First-principles data

elemental silicon-I, C_Si-S_Si associate, charge state +1, C_3v symmetry by HSE06 at r²SCAN's lattice => average C–Si bond length (3 bonds of the defect C, 64-site supercell, single k-point) 1.916 Å, average S–Si bond length (3 bonds of the defect S, 64-site supercell, single k-point) 2.311 Å
amorphous Al2O3 film surface with an areal OH density of 7.2/nm², reaction O-H* + Mo(NMe2)4 → O-Mo(NMe2)3* + HNMe2 (Mo(NMe2)4 = tetrakis(dimethylamido)molybdenum) at a full inhibitor layer of (dimethylamino)trimethylsilane (bound by SiMe3(NMe2) + H* → SiC3H9* + C2H7N; 2.7 per nm²), 1.11 nm² periodic slab model by r²SCAN+rVV10 (remark: one patch of a glass that a learned potential made; the slab has a lower form) => net Bader charge of the reacting O atom at the TS -1.48 e, net Bader charge of the reacting H atom at the TS 0.58 e, net Bader charge of the reacting Mo atom at the TS 1.98 e, net Bader charge of the reacting N atom at the TS -1.20 e
adsorbed Al(C5H7O2)I2 on the mixed Al–Ni-terminated (110) facet of NiAl, acac: acetylacetonate by rev-vdW-DF2 => closest C(ads)–Ni(surf) contact 2.02 Å, closest C(ads)–Al(surf) contact 2.53 Å, closest O(ads)–Al(surf) contact 1.89 Å, closest I(ads)–Ni(surf) contact 2.87 Å, r_max(C–C), adsorbate-internal bonds 1.52 Å, internal Al-O bond length of the adsorbate 1.81 Å
one Rh atom on a free-standing 1H-MoS2 sheet with an O impurity on one S site of the upper surface, at its adsorption site for approach from above by r²SCAN+rVV10 => electrons lost by Rh according to Bader charge analysis 0.38 e, Hirshfeld magnetic moment of Rh 0.90 Bohr magnetons, total magnetic moment 1 Bohr magnetons, closest Rh–O distance 2.24 Å, closest Rh–S distance 2.24 Å, closest Rh–Mo distance 2.66 Å
uncovered (111) face of copper, C atom (bonded to 3 H and N; one of 4 alike) of intact adsorbed SiMe2(NMe2)2, surface concentration Γ = 1.14 nm⁻² by r²SCAN on r²SCAN+rVV10 geometries (remark: the hole is probably overscreened in this small cell) => QTAIM charge of C in the presence of the core hole, including the hole's charge -0.81 e, extra electrons in the adsorbate's Bader volumes with the core hole relative to the ground state (overestimate of charge transfer) 0.43
α-quartz silicon dioxide, B_Si-N_O associate, charge +1, spin 1/2, about C1 symmetry, nucleus: Si with 3 O at 1.59 to 1.60 Å and 1 N at 1.89 Å, 1.89 Å from the atom with the most spin by DD-PBE0 on HSE06 geometries (remark: the isotropic part lacks core polarization) => isotropic part of the ²⁹Si hyperfine tensor 29.0 MHz, ²⁹Si dipolar hyperfine coupling T (A∥ = a_iso + 2T) 0.89 MHz
F on O's site in amorphous InGaZnO4, at an O site originally bonded to Zn at 1.97 Å, Ga at 2.01 Å, In at 2.11 Å, In at 2.54 Å by DD-PBE0 (remark: a learned potential made the glass; not checked against measurements; one site in one model; includes a lasting rearrangement of the glass; a lower form of another sort isn't counted) => (+1/-1) level's depth below the conduction band minimum -0.42 eV
aqueous cleavage of the Si-O bond of Si(CH3)3-OSi(OH)3 (a cluster model of a silylated oxide or low-k film) by HF, associative pathway, 3 additional explicit waters, etchant concentration 1 mol/L by r²SCAN-D4/SMD//B3LYP-D4 (remark: this method missed its lab check; in ωB97M-V/SMD it lies below a neighboring minimum, so is no barrier from that side) => Gibbs activation energy ΔG‡ of TS1 measured from the separate reactants (2 H transfers with formation of the Si-F bond, 25 °C) 96.1 kJ mol⁻¹, ΔG_TS2 (Si-O breaking + 2 H transfers, T = 25 °C, relative to the free reactants) 96.2 kJ mol⁻¹
free-standing (100) slab of nonpolar orthorhombic (Pbcn) Hf0.5Zr0.5O2 with 2 cation layers, Miller indices referred to a 4.9 × 5.7 × 5.2 Å cell, alternating Hf and Zr planes, clean surface by HSE06 on r²SCAN+rVV10 geometries (remark: not checked against measurements) => energy of the uncleaved crystal above the bulk monoclinic phase (space group P21/c) 84.1 meV per cation
1T-HfS2 (P-3m1), interstitial Si by r²SCAN+rVV10 (remark: the guest may have taken a host atom's site) => shortest Si–S separation, defect charge +4 2.14 Å, shortest Si–S separation, defect charge +2 2.23 Å
Si-terminated bare CoSi2(111) surface (outermost trilayer Si-Co-Si), surface Si atom (bonded to 4 Co and 2 Si, and to Hf of the adsorbate; 1.5 Å below the adsorbate-free surface's top heavy atom) beside reacted HfCl4 (split into Cl3Hf (on Co and Si) and Cl (on Co and Si)), surface concentration Γ = 0.91 nm⁻² by RPBE ΔSCF on r²SCAN+rVV10 geometries (remark: its lab check passed, but had no case like this; other products may be lower) => Si 2p3/2 core-level binding energy (CLBE, Fermi-level reference, aligned to one measured peak) 99.44 eV, ΔBE(Si 2p3/2) vs. the substrate peak -0.06 eV
monoclinic hafnium dioxide (P21/c), Va_O-Va_O associate, charge +1, spin 1/2, on the O site with 4 Hf at a mean 2.20 Å and the O site with 3 Hf at a mean 2.08 Å, about C1 symmetry, nucleus: Hf with 5 O at 2.02 to 2.16 Å, 4.06 Å from the atom with the most spin by r²SCAN on HSE06 geometries => spin density integrated over the atom's Voronoi cell 0.135 electrons
Si-H cleavage reaction between the OH⁻ anion and SiGe in aqueous media (cluster model: Si(GeH3)2(SiH3)-H), associative pathway, 3 additional explicit waters, etchant concentration 1 mol/L by LC-ωPBE-D3(BJ)/SMD//B3LYP-D4 (remark: this method missed its lab check) => Δ‡G at 25 °C (greatest increase from the reactants or any preceding local minimum) 88.4 kJ mol⁻¹, decadic logarithm of the Eyring–Polanyi rate per bond in s⁻¹ at 25 °C with etchant at 1 mol dm⁻³ -2.7
cubic aluminium phosphide, Sb_P defect, neutral charge state by PBEsol (partly with r²SCAN force constants) + T-matrix and Boltzmann transport (remark: the same calculation in r2SCAN missed its lab check) => lattice thermal conductivity at room temperature for a defect concentration of 1 × 10¹⁷ cm⁻³ 82.1 W/(m·K), κph (T = 300 K, n_def = 1 × 10¹⁸ cm⁻³) 78.3 W/(m·K), lattice thermal conductivity κl (300 K, 1e19 defects/cm³) 64.0 W/(m·K), lattice thermal conductivity κL (300 K, 1e20 defects/cm³) 38.2 W/(m·K), phonon thermal conductivity at room temperature and a defect density of 1 × 10²¹ cm⁻³ 14.0 W/(m·K)
polar orthorhombic (Pca21) HfO2 with La on 12.5% of the cation sites and Ta on 12.5% of the cation sites, stress-free, one quasi-random Hf24La4Ta4O64 cell, uniform polarization reversal with the polar and spacer layers swapping roles by DFT (PBEsol) (remark: not checked against measurements; the polar phase is strongly distorted) => ferroelectric switching barrier 27.7 meV per formula unit, relative energy of the reversed state (initial state = 0, dopants not redistributed) -15.1 meV per formula unit, Ps = ΔP/2 along the c axis 40.6 μC/cm²
gaseous Ta(NEt)F3, name: (ethylimido)trifluorotantalum by ωB97M-V without VV10//ωB97X-D3(BJ) => molecular dipole moment 1.44 D